TiRb3Cl4F2 (I4/mmm, tetragonal) by HSE06 => computed min. direct gap 3.69 eV
ZnSr2O2Br2 (P21/m, monoclinic) by HSEsol => computed min. direct gap 3.90 eV, density 4.12 g cm⁻³, decomposition energy ΔE_d (compound minus competing phases) 142 meV atom⁻¹
Na2Rb4Cs3As3 (P-3m1, trigonal) by HSE06 => computed min. direct gap 1.45 eV
AlBa3As3 (Cmce, orthorhombic) by r²SCAN+rVV10 => computed min. direct gap 0.95 eV
MnF3 (C2/m) by r²SCAN+U => computed min. direct gap 1.41 eV
AlKS2 (Cmc21, orthorhombic) by HSEsol => computed min. direct gap 3.40 eV, density 2.20 g cm⁻³
NbLaBa2O6 (P21/c, monoclinic) by HSE06 => computed min. direct gap 4.68 eV
Mo3ZnS4 (P1, triclinic) by HSE06 => computed min. direct gap 1.88 eV
LiAgO2H2 (C2/m, monoclinic) by HSE06 => computed min. direct gap 4.27 eV, density 4.41 g cm⁻³
Ta2BaO6 (P4/mmm, tetragonal) by r2SCAN => computed min. direct gap 2.71 eV; vs measured: Ta2BaO6 (tetragonal, P4/mbm): band gap 3.8 eV
Tl3SF (Pnma) by HSE06 => computed min. direct gap 1.31 eV
Au3KS2 (R-3m, rhombohedral) by HSE06 => computed min. direct gap 1.97 eV